DFT results

r2SCAN+rVV10 predicts that a freestanding HfO<sub>2</sub> membrane with (-101) faces and 8 cation layers, derived from the monoclinic P21/c polymorph (in-plane lattice constants optimized, areas taken before relaxation, unpassivated) (remark: not checked against measurements) has a specific surface energy (mean of both faces) of 1.8 J/m², a relative energy ΔE referenced to monoclinic P21/c bulk of 478.5 meV per cation and an absolute electrostatic potential energy difference between the vacuum regions on either side of the slab of 0.00 eV. r2SCAN+rVV10 gives a freestanding ZrO<sub>2</sub> membrane with (011) faces and 8 cation layers, derived from the monoclinic P21/c polymorph (surface loading of 3 HCl for every 38 Å² of each face) (remark: not checked against measurements) a specific surface energy (mean of both faces, relative to the crystal and free HCl at 0 K) of -0.3 J/m², a total energy referenced to the bulk monoclinic (P21/c) crystal and isolated HCl molecules at T = 0 K of -96.6 meV per cation and a [E(slab + n HCl) − E(bare slab) − n E(HCl)]/n of -1.679 eV. HSE06 on r2SCAN+rVV10 geometries predicts that a free-standing (001) film of 6 cation layers cut from monoclinic (P21/c) Hf0.5Zr0.5O2 (Hf and Zr in alternate planes, at +3% biaxial strain, bare) (remark: not checked against measurements) has a specific surface energy (mean of both faces, relative to the equally strained crystal) of 1.5 J/m², an excess energy over the strain-free bulk monoclinic polymorph (P21/c) of 524.0 meV per cation, a bulk energy change from the unstrained monoclinic (P21/c) phase to the parent crystal at the slab's strain of 85.1 meV per cation and an absolute electrostatic potential energy difference between the vacuum regions on either side of the slab of 0.01 eV. r2SCAN+rVV10 predicts that an unsupported w-AlN(0001) film (P6_3mc, 6 cation layers) (2×2 slab, positive and negative faces covered with NH<sub>2</sub>⁻ and H⁺, respectively, at 3 per 33 Å² each) (remark: not checked against measurements) has a specific surface energy (mean of both faces, relative to the crystal and free NH3 at 0 K) of 0.7 J/m², an energy relative to bulk wurtzite (P63mc) and isolated NH<sub>3</sub> at 0 K of 115.0 meV per cation and an E(products) − E(reactants) per pair of charges put on the faces when the bare slab takes up NH<sub>3</sub> of -4.630 eV. r2SCAN+rVV10 predicts that the 4-cation-layer unsupported (101) slab of anatase TiO<sub>2</sub> (space group I41/amd) (2×1 supercell, 1 NH<sub>3</sub> adsorbed on each surface per 39 Å² cell) (remark: not checked against measurements) has a specific surface energy (mean of both faces, relative to the crystal and free NH3 at 0 K) of 0.3 J/m². RPBE on rescaled PBEsol geometries gives the (301) surface of molybdenum (Mo) [Im-3m] (off-cut from (100), not reconstructed) (remark: not checked against measurements) a specific surface energy of 2.9 J/m². Measurements on Mo (bcc, Im-3m) find a mean surface energy of 2.2 J/m². one-shot HSE06 on r2SCAN+rVV10 orbitals and geometries predicts that an unsupported w-GaN(0001) film (P6_3mc, 6 cation layers) (2×2 slab, positive and negative faces covered with OH⁻ and H⁺, respectively, at 3 per 35 Å² each) (remark: not checked against measurements) has a specific surface energy (mean of both faces, relative to the crystal and free H2O at 0 K) of 0.2 J/m² and an energy relative to bulk wurtzite (P63mc) and isolated H<sub>2</sub>O at 0 K of 42.4 meV per cation. GGA-PBEsol gives the (3 -1 1)-oriented surface of iridium (Ir) [Fm-3m] (off-cut from (100), not reconstructed) (remark: not checked against measurements) a specific surface energy of 3.3 J/m². LDA on r2SCAN+rVV10 geometries gives a free-standing (100) film of 6 cation layers cut from β (C2/m) Ga2O3 (indexed on a 12.2 × 3.0 × 5.8 Å cell, 2×1 cell, with 1 NH3 taken up on each face per 35 Å² cell) (remark: not checked against measurements) a specific surface energy (mean of both faces, relative to the crystal and free NH3 at 0 K) of 0.3 J/m², an energy relative to the bulk β (C2/m) phase and free NH3 at 0 K of 51.3 meV per cation and a [E(slab + n NH<sub>3</sub>) − E(bare slab) − n E(NH<sub>3</sub>)]/n of -1.093 eV. r2SCAN+rVV10//rev-vdW-DF2 gives the (10-11) surface of Ti5Si3 [P63/mcm] (outer planes as cut: Ti/Si/Ti2/Si at depths of 0.0/0.1/0.7/1.2 Å) (remark: not checked against measurements) a specific surface energy (at mid-range chemical potentials) of 2.6 J/m².